First-principles data

HSE06 hybrid DFT gives tetragonal LaYTa2O8 [I-4] a formation energy from the elements of -3.39 eV/atom. r2SCAN meta-GGA gives rhombohedral chromium aluminum carbide [R3m] a formation energy from the elements of -0.08 eV/atom. DFT (PBEsol) predicts that Rh2CoSe6 [C2/m] has a formation energy from the elements of -0.44 eV/atom. rMS-RPBEl gives hexagonal Hf4PbC2As [P-6m2] (remark: doubtful: it includes the strain energy of another functional's geometry) a formation energy from the elements of -0.87 eV/atom. DFT (PBEsol) predicts that U2Ir2Ga [P4/mbm] has a formation energy from the elements of -0.38 eV/atom. rev-vdW-DF2 predicts that hexagonal RbAs4N3O6 [P6/mmm] has a formation energy from the elements of -1.02 eV/atom. SCAN+rVV10 predicts that monoclinic ZrPtS3Se [Pm] has a formation energy from the elements of -1.09 eV/atom. r2SCAN meta-GGA predicts that rhombohedral ordered PbS0.25Te0.75 [R-3m] (R3m configuration, 25% heteroatomic pairs) has a formation energy from the elements of -0.54 eV/atom. PET-MAD-S 1.6 (machine-learned potential) predicts that trigonal WMo5N3 [P3m1] has a formation energy from the elements of -0.37 eV/atom. SevenNet-0 (machine-learned potential) gives orthorhombic Ru2CoAl3 [Cmmm] a formation energy from the elements of -0.68 eV/atom. DFT (PBEsol) gives orthorhombic Cu2ZnGeTe4 [Ama2] a formation energy from the elements of -0.15 eV/atom. DFT (PBEsol) gives monoclinic Ti6AlGa2N3 [C2/m] (C2/m configuration, 33% heteroatomic pairs) a formation energy from the elements of -1.27 eV/atom. r2SCAN meta-GGA predicts that tetragonal AgAuB2S4 [I-4] has a formation energy from the elements of -0.24 eV/atom. r2SCAN meta-GGA predicts that orthorhombic RhAgPtNiAl4 [Pmmm] (remark: doubtful: it includes the strain energy of another functional's geometry) has a formation energy from the elements of -0.67 eV/atom. HSE06 hybrid DFT gives tetragonal FeAu4PdSb [P4/mmm] (remark: not the ground state; doubtful: it includes the strain energy of another functional's geometry) a formation energy from the elements of -0.08 eV/atom. r2SCAN meta-GGA gives tetragonal MgNbPt2 [P4/mmm] a formation energy from the elements of -0.82 eV/atom. SevenNet-0+D3(BJ) (machine-learned potential) gives Rb2SnSb2 [Ibam] a formation energy from the elements of -0.36 eV/atom. DFT-LDA gives orthorhombic W2TiMoTe8 [Pmm2] (remark: doubtful: it includes the strain energy of another functional's geometry) a formation energy from the elements of -0.17 eV/atom. MACE-MPA-0 (machine-learned potential) predicts that tetragonal ZrCrAl6 [P4/mmm] has a formation energy from the elements of -0.28 eV/atom. SCAN gives rhombohedral AgMnSe2 [R3m] (remark: doubtful: it includes the strain energy of another functional's geometry) a formation energy from the elements of -0.42 eV/atom. HSE06 hybrid DFT gives Cd3Al2S5Se [R3] a formation energy from the elements of -0.92 eV/atom. DFT (PBEsol) gives tetragonal Co4NiSi5 [P4/m] a formation energy from the elements of -0.50 eV/atom. DFT (PBEsol) predicts that monoclinic Cs4NaLiB2P4 [Cm] has a formation energy from the elements of -0.40 eV/atom. MACE-MPA-0 (machine-learned potential) predicts that rhombohedral ordered In0.8Ga0.2As [R-3m] has a formation energy from the elements of -0.04 eV/atom.